formula & space group & system & method & result \\
\hline
monoclinic Ga2S2Te & No. 9 & (010) surface, d_slab = 6.9 Å & HSE & mean distance to the nearest neighbour 2.294 Å; distance between the film's outermost nuclei 7.161 Å; shortest distance between two atoms 2.092 Å \\
VNbO4 & Pbcn & (010) surface, 5.7 Å film & r²SCAN & mean distance to the nearest neighbour 1.859 Å; distance between the film's outermost nuclei 4.522 Å; shortest distance between two atoms 1.859 Å \\
Ti2MoGe2Si4 & - & slab model of the (001) surface, thickness: approx. 13 Å, indexing: ordered cell, substitution: Ni for outermost Si & GGA-PBEsol & mean distance to the nearest neighbour 2.492 Å; height between the outermost atoms 10.95 Å; distance from a replaced site to the nearest atom of the rest of the film 2.441 Å \\
monoclinic gadolinium pyrogermanate (Gd2Ge2O7) & No. 12 & (110) surface, d_slab = 5.5 Å & GGA-PBEsol & mean distance to the nearest neighbour 1.835 Å; distance between the film's outermost nuclei 4.358 Å; shortest distance between two atoms 1.737 Å \\